Simulation summary

Within r2SCAN+rVV10, tetragonal Bi₄Au₃CaBa₂ (P-4m2, #115) is found to have a principal component of the electric field gradient at the barium site of 3.57 ×10²¹ V/m², a Ba-site field-gradient asymmetry parameter of 0.51, a magnitude of C_Q(Ba) of 20.4 MHz, a highest Ba NQR frequency of 10.6 MHz, a principal component of the electric field gradient at the calcium site of -0.89 ×10²¹ V/m² and a Ca-site field-gradient asymmetry parameter of 0.00.
Within DFT-r2SCAN, orthorhombic AlV₄Ti (Cmmm, #65) is found to have a principal component of the electric field gradient at the titanium site of -4.60 ×10²¹ V/m², a Ti-site field-gradient asymmetry parameter of 0.40, a magnitude of C_Q(Ti) of 27.5 MHz, a highest Ti NQR frequency of 5.79 MHz, a principal component of the electric field gradient at the aluminum site of -0.42 ×10²¹ V/m² and an Al-site field-gradient asymmetry parameter of 0.11.
hexagonal Cu₂Co₃Y (P6/mmm, #191) was studied in DFT-r2SCAN, where its principal component of the electric field gradient at the yttrium site equals 2.81 ×10²¹ V/m², its Y-site field-gradient asymmetry parameter equals 0.00, its principal component of the electric field gradient at the cobalt site equals 4.93 ×10²¹ V/m², its Co-site field-gradient asymmetry parameter equals 0.45, its magnitude of C_Q(Co) equals 50.1 MHz and its highest Co NQR frequency equals 10.5 MHz.
Within DFT-r2SCAN, cubic Mg₂₃Y₆ (Fm-3m, #225) is found to have a principal component of the electric field gradient at the yttrium site of 4.13 ×10²¹ V/m² and an Y-site field-gradient asymmetry parameter of 0.00.
triclinic C₂₈H₄₆Ni (P-1, #2) was studied in r2SCAN+rVV10, where its principal component of the electric field gradient at the nickel site equals 11.1 ×10²¹ V/m², its Ni-site field-gradient asymmetry parameter equals 0.09, its magnitude of C_Q(Ni) equals 43.5 MHz and its highest Ni NQR frequency equals 21.8 MHz.
YSc2Te (Cmcm) was studied in r2SCAN+rVV10, where its principal component of the electric field gradient at the yttrium site equals 5.81 ×10²¹ V/m², its Y-site field-gradient asymmetry parameter equals 0.65, its principal component of the electric field gradient at the scandium site equals -1.24 ×10²¹ V/m², its Sc-site field-gradient asymmetry parameter equals 0.62, its magnitude of C_Q(Sc) equals 6.59 MHz and its highest Sc NQR frequency equals 1.36 MHz.
trigonal Mn₂CaRbI₈ (P-3, #147) was studied in r2SCAN+U+rVV10, where its principal component of the electric field gradient at the rubidium site equals -0.07 ×10²¹ V/m², its Rb-site field-gradient asymmetry parameter equals 0.00, its magnitude of C_Q(Rb) equals 0.215 MHz, its highest Rb NQR frequency equals 0.107 MHz, its principal component of the electric field gradient at the calcium site equals -0.43 ×10²¹ V/m² and its Ca-site field-gradient asymmetry parameter equals 0.00.
orthorhombic FeHo₃B₇ (Cmcm, #63) was studied in DFT-r2SCAN, where its principal component of the electric field gradient at the iron site equals 2.23 ×10²¹ V/m² and its Fe-site field-gradient asymmetry parameter equals 0.95.